Computed values

GFN1-xTB (tight binding) gives orthorhombic SnSiGe$_2$ (space group #31) a highest zone-centre vibration of the computed cell of 360.6 cm⁻¹ and an energy of mixing from SnGe and SiGe in the Pmna structure of 33.28 meV/atom. PET-OMAD-S (machine-learned potential) gives orthorhombic CsLiAg$_2$Br$_4$ (space group #23) a highest zone-centre vibration of the computed cell of 293.5 cm⁻¹. HSE06+D3 predicts that ZrTi3F8 (space group R3m) has a highest zone-centre vibration of the computed cell of 555.9 cm⁻¹ and an energy of mixing from TiF2 and ZrF2 in the R3m structure of 12.36 meV/atom. DFT-PBEsol predicts that tetragonal Mg$_2$TeSe (space group #123) has a highest zone-centre vibration of the computed cell of 245.0 cm⁻¹ and an energy of mixing from MgSe and MgTe in the Fm-3m structure of 52.88 meV/atom. DFT-PBEsol predicts that tetragonal Cs$_3$Au$_2$Cl (space group #123) has a highest zone-centre vibration of the computed cell of 120.9 cm⁻¹. SevenNet-l3i5 (machine-learned potential) gives tetragonal CoNiCu$_4$ (space group #123) a highest zone-centre vibration of the computed cell of 328.9 cm⁻¹. rVV10 predicts that monoclinic ZrSeS (space group #8) has a highest zone-centre vibration of the computed cell of 306.8 cm⁻¹ and an energy of mixing from ZrS2 and ZrSe2 in the P63mc structure of 3.929 meV/atom. r2SCAN+D3(BJ) predicts that tetragonal InGaAlBP$_4$ (space group #82) has a highest zone-centre vibration of the computed cell of 620.8 cm⁻¹ and an energy of mixing from Ga2AlBP4 and In2AlBP4 in the I-42m structure of 5.805 meV/atom.